Formula; Symmetry; System; Functional; Remark; Isotropic hyperfine parameter a(⁶⁹Ga) [MHz]; ⁶⁹Ga anisotropic hyperfine parameter b (A∥ = a + 2b) [MHz]
wurtzite gallium(III) nitride; #186; Li–Sc complex (LiGa–ScGa), charge -1, spin 1/2, about C1 symmetry, nucleus: Ga with 4 N at 1.94 to 1.95 Å, 3.51 Å from the atom with the most spin; r²SCAN on HSE06 geometries; "the isotropic part lacks core polarization; in a test radical the isotropic part was over 25% off the all-electron value"; -13.1; 0.52
monoclinic gallium(III) oxide; -; Hf–vacancy complex (HfGa–VGa), charge -1, spin 1/2, on the Ga site with 4 O at a mean 1.84 Å and the Ga site with 4 O at a mean 1.84 Å, about Cs symmetry, nucleus: Ga with 4 O at 1.83 to 1.86 Å, 3.27 Å from the atom with the most spin, mean of 2 alike; PBEsol on HSE06 geometries; "this charge is never the stable one; the isotropic part lacks core polarization"; -4.95; 0.38
zinc-blende GaAs; F-43m; B on Ga's site next to O on As's site, charge 0, spin 1/2, about C3v symmetry, nucleus: Ga with 4 As at 2.46 Å, 7.62 Å from the atom with the most spin, mean of 3 alike; DD-PBE0 on HSE06 geometries; "this charge is never the stable one; the isotropic part lacks core polarization"; 31.0; 1.05